We ran ωB97M-V/SMD//B3LYP-D4 on the first transition state in the aqueous cleavage of the Si-Si bond of Si(SiH3)F2-SiH3 (a cluster model of silicon) by water (helped by ethylenediamine) (3 further explicit waters, etchant at 1 mol/L, associative path; at this point: Si-O forms and H transfer) and found that its Wiberg index of the scissile Si–Si bond to the leaving group is 0.92, its central Si atomic charge (IAO) is 1.18 e, its leaving-silicon IAO charge is 0.30 e and its Wiberg index for the partially formed Si-O bond is 0.42.
When a Si dangling bond (backed by three Si, a centre of the Pb family) near the interface of structural model 2 of the Si(111)/SiO2 interface (in the silicon, 1.6 Å away from interface 1) is calculated with TASK (remark: one site in one model; one charge is only metastable; the same calculation in HSE06 failed its lab check), the +1/0 trap level above the silicon valence band edge is -0.31 eV.
We ran detailed balance with unit sticking on rev-vdW-DF2 on C2H6 adsorbed on the Si-terminated Mo5Si3(110) surface (remark: this method missed its lab check on binding energies) and found that its log10 of the desorption rate constant in s⁻¹ at 200 °C is 11.5, its log10 of the desorption rate constant in s⁻¹ at 300 °C is 11.8 and its log10 of the desorption rate constant in s⁻¹ at 400 °C is 11.9.
When gaseous MoOCl (at 10 Pa with 100 Pa N2 as the bath gas) is calculated with unimolecular rate theory on r2SCAN-D4//PBE0-D3(BJ) (remark: the same calculation in ωB97M-V missed its lab check on main-group rates), the log10 of an upper bound on the summed rates of all one-step unimolecular decomposition channels in s⁻¹ at 100 °C is -54.4, the log10 of an upper bound on the summed rates of all one-step unimolecular decomposition channels in s⁻¹ at 200 °C is -40.9, the log10 of an upper bound on the summed rates of all one-step unimolecular decomposition channels in s⁻¹ at 300 °C is -32.1 and the log10 of an upper bound on the summed rates of all one-step unimolecular decomposition channels in s⁻¹ at 400 °C is -26.0.
When the gas-phase dissociative ionization e⁻ + BiI → Bi + I⁺ + 2 e⁻ is calculated with B2GP-PLYP-D3(BJ)//ωB97X-D3(BJ) (remark: not checked against measurements), the thermochemical threshold at 0 K is 12.44 eV.
When randomly distributed Ni_Al substitutional defects in Al3Ni intermetallic (space group Pnma) (mean over directions with stationary atoms, defect-to-lattice-site ratio 6.2:100, or 8% of the aluminum positions) is calculated with LDA + Kubo-Greenwood on PBEsol geometries (remark: not checked against measurements; the lattice partly rebuilt itself on relaxing; a cell changed shape, which a film might not allow), the residual (zero-temperature) resistivity is 58.1 micro-ohm cm and the residual resistivity per unit defect concentration is 9.3 μΩ cm per % of sites.
We ran r2SCAN+rVV10 on the reaction N-H* + Hf(NMe2)4 → N-Hf(NMe2)3* + HNMe2 (first ligand exchange) on NH2- and H-covered GaN(10-10), each outermost Ga bearing one NH2 and each outermost N one H (A = 0.99 nm² per surface cell) and found that its transition-state interatomic distance of the H–N bond made in the reaction is 1.34 Å, its transition-state interatomic distance of the Hf–N bond made in the reaction is 2.40 Å, its transition-state interatomic distance of the N–H bond broken in the reaction is 1.27 Å, its transition-state interatomic distance of the Hf–N bond broken in the reaction is 2.34 Å and its lower bound on the imaginary mode frequency at the first-order saddle point is 1073 cm^-1.
We ran DFT-HSE06 on C on N's site in wurtzite AlN (space group P63mc) (net spin 1 μB at charge 0 and 0 μB at charge -1) (remark: this level is far from its measurements; such values missed their lab check) and found that its free-to-bound emission linewidth at 0 K (electron capture in charge state 0) is 0.59 eV and its FWHM at 0 K of the luminescence from hole capture by a centre of charge -1 is 0.53 eV.
When the gas-phase dissociation Ru(C6H6)(chd) → Ru(C6H6) + chd (chd: 1,3-cyclohexadiene) is calculated with r2SCAN-D4//ωB97X-D3(BJ) (remark: not checked against measurements), the bond dissociation energy D_0 is 3.68 eV.
When a C atom (in C12H31N4W; bonded to 3 H and N; C-N 1.45 Å; one of 2 alike) of reacted W(NtBu)2(NMe2)2 (turned into C12H31N4W (with H from the slab, on O)) on (0001) surface of α-quartz (SiO2) with 9.7 geminal silanol groups per nm² (coverage 0.70 × 10¹⁴ cm⁻²) is calculated with HSE06 ΔSCF on r2SCAN+rVV10 geometries (remark: not checked against measurements; other products may be lower), the core-level C 1s binding-energy shift (relative to C bonded to 3 H and N in gaseous W(NtBu)2(NMe2)2) is -0.31 eV.
We ran LAK on r2SCAN geometries on an O atom (neighbours Ga at 1.79 Å (which has 4 O), Ga at 1.98 Å (5 O), Ga at 1.98 Å (5 O); 2.69 Å from the defect) at interstitial H (charge -1; as H on metal; nearest metals Ga at 1.7 Å, Ga at 1.8 Å, Ga at 3.2 Å, Ga at 3.3 Å and Ga at 3.6 Å) in a-Ga-Zn-O (cation ratio Ga:Zn = 2:1) (remark: such values missed their lab check; a learned potential made the glass; usually not the lowest form at this charge; includes a lasting rearrangement of the glass) and found that its ¹⁷O quadrupolar coupling constant C_Q is 4.90 MHz and its EFG asymmetry parameter η is 0.73.
When Sc5Si3 (space group P63/mcm) (r2SCAN structure) is calculated with PBEsol + Boltzmann transport with a constant mean free path (remark: not checked against measurements), the orbital contribution to the transverse MR ratio (3-axis avg., B·λ = 100 T·nm) is 2.9 %, the orbital contribution to the transverse MR ratio (3-axis avg., B·λ = 1000 T·nm) is 54 %, the orbital magnetoresistance with field parallel to current (average of three axes, B times mean free path = 100 T nm) is 1.2 % and the orbital magnetoresistance with field parallel to current (average of three axes, B times mean free path = 1000 T nm) is 17 %.
When the gas-phase oxidative addition Ru(acac)2(CO) + NH3 → RuH(acac)2(NH2)(CO) (acac: acetylacetonate) is calculated with transition-state theory with Eckart tunneling on ωB97M-V//ωB97X-D3(BJ) (remark: this method missed its lab check on rates; may be far slower at low pressure; the pair may be trapped as a complex), the log10 of the reaction efficiency k/k_coll at 100 °C in the high-pressure limit is -32.8, the log10 of the reaction efficiency k/k_coll at 200 °C in the high-pressure limit is -26.8, the log10 of the reaction efficiency k/k_coll at 300 °C in the high-pressure limit is -22.8 and the log10 of the reaction efficiency k/k_coll at 400 °C in the high-pressure limit is -20.0.
We ran scalar-relativistic r2SCAN on an isolated pair of neutral Sn and Os atoms (lowest electronic state found, spin-unrestricted) and found that its expectation value of S² at a separation of 0.4 Å is 2.01, its expectation value of S² at a separation of 0.45 Å is 1.16, its expectation value of S² at a separation of 0.5 Å is 3.01, its expectation value of S² at a separation of 0.6 Å is 0.00, its expectation value of S² at a separation of 0.7 Å is 0.00 and its expectation value of S² at a separation of 0.8 Å is 0.00.
We ran r2SCAN+rVV10 on B-substituted polar orthorhombic HfO2 with B on 12.5% of cation sites and 3.12% of the O sites vacant to compensate it (fully relaxed, one Hf28B4O62 SQS, uniform shift-across (SA) switching path through Pbcm, O passing through the cation planes) and found that its mean anion travel with respect to the cation sublattice is 0.839 Å and its effective charge of an anion over its travel is -2.02 e.
We ran ωB97M(2)//PBE0-D3(BJ) on the gas-phase reaction [Sn(NMe2)2]2 → 2 Sn(NMe2)2 (remark: not checked against measurements) and found that its enthalpy change of dissociation at 298 K is 136.0 kJ mol⁻¹.
We ran r2SCAN+rVV10 on the reaction SiMe3(NMe2) → SiMe3* + NMe2* (dissociative adsorption) on bare InAs(110) facet (A = 1.57 nm² per surface cell) and found that its ZPE contribution to the surface reaction barrier E_a, referenced to the adsorbed reactant is -0.03 eV, its ZPE(TS) − ZPE(separated reactants) is -0.03 eV, its zero-point vibrational energy (ZPVE) correction to the adsorption energy of the reactant before it reacts is 0.00 eV and its zero-point energy correction to the reaction energy from the separated reactants to the product is -0.02 eV.
We ran r2SCAN+rVV10 + spin-orbit coupling on Mo-substitutional Ge in freestanding ML 2H-MoTe2 (remark: such values missed their lab check) and found that its double acceptor level (−2/−1) above E_v is 1.25 eV, its double acceptor level (−2/−1) below E_c is -0.22 eV and its (-1/-2) charge transition level relative to the vacuum level is -3.69 eV.
We ran r2SCAN with HSE06 band edges on Ti on Li's site in ferroelectric LiNbO3 (space group R3c) (remark: such peaks were too low in GaN; this method missed its lab check on levels) and found that its PL peak position for radiative hole capture by the +2 charge state is 3.15 eV.
We ran r2SCAN+rVV10 on one H2O molecule in amorphous SiBCN with 8% H (modelled as Si28B24N54C8H10) (at one cell's lowest site, centred 1.89 Å from the nearest atom of the undisturbed glass, closest contact O to B 1.59 Å, at rest) (remark: the glass is a bond-switching model; for the intact gas, which may also react with the glass) and found that its 7th highest harmonic frequency from the guest-only partial Hessian is 480 cm^-1, its 8th highest harmonic frequency from the guest-only partial Hessian is 370 cm^-1 and its 9th highest harmonic frequency from the guest-only partial Hessian is 300 cm^-1.
We ran HISS on O vacancy in amorphous In–Ga–Zn–O with a cation ratio In:Ga:Zn of 1:2:1 (simulation cell of 171 atoms, sample ID 8, Fermi level at the conduction band bottom, energies vs. ½O2) (remark: a learned potential made the glass; not checked against measurements; corrected for the glass's own relaxation) and found that its formation energy of the most stable site plus percolation barrier for migration, charge +2 is 5.10 eV.
When H2 adsorbed on the silicon-terminated (112) face of tetragonal MoSi2 already covered with 9.7 hydrogen atoms per square nanometer (in-plane cell area 1.24 nm²) is calculated with rev-vdW-DF2, the length of the H–H bond in the adsorbed state is 0.75 Å.
When substitutional Au adjacent to an O interstitial in diamond cubic Si (charge state 0, Cs symmetry) is calculated with HSE06 at r2SCAN's lattice, the average O–Si bond length (2 bonds of the defect O, 64-site supercell, single k-point) is 1.628 Å.
We ran ωB97M(2)//PBE0-D3(BJ) on the gas-phase reaction [LaPh3]2 → 2 LaPh3 (remark: not checked against measurements) and found that its enthalpy change of dissociation at 298 K is 298.0 kJ mol⁻¹.